Crystal & Symmetry & Functional & Bulk elastic modulus [GPa] & experiment \\
\hline
Cu2NiPd4 & C2/m, monoclinic & EAM (force field) & 159 & - \\
Al4AuPdY2 & Amm2, orthorhombic & PET-MAD-S 1.6 (machine-learned potential) & 91 & - \\
CaS2Y & P4/mmm, tetragonal & GGA-PBEsol & 83 & - \\
YAl & Pm-3m & r²SCAN & 66 & - \\
BiFeSbSc3Ti3 & P-6, hexagonal & PET-OMat-S (machine-learned potential) & 88 & - \\
CoCu4Pt2 & Immm, orthorhombic & GGA-PBEsol & 206 & - \\
CoFe7 & I4/mmm, tetragonal & MACE-MPA-0 (machine-learned potential) & 213 & - \\
CaNbO4 & P-1, triclinic & MACE-MPA-0 (machine-learned potential) & 83 & - \\
Ta5Co & C2/m & GGA-PBEsol & 218 & - \\
CoPd2Se4 & C2/m, monoclinic & PET-OMat-S (machine-learned potential) & 91 & - \\
Br3ClCsH2Rb & C2, monoclinic & GGA-PBEsol & 12 & - \\
tetragonal zircon BiVO4 & I41/amd & HSE & 124 & BiVO4 (C2/c): bulk modulus = 150 GPa \\
CGaMnMo & P-3m1, trigonal & PET-OMat-S (machine-learned potential) & 181 & - \\
BaCuGa2 & Cmcm, orthorhombic & GGA-PBEsol & 53 & - \\
Al5Zn3 & R-3m, rhombohedral & HISS & 85 & - \\
H6K2Pd & Fm-3m, cubic & WC & 17 & - \\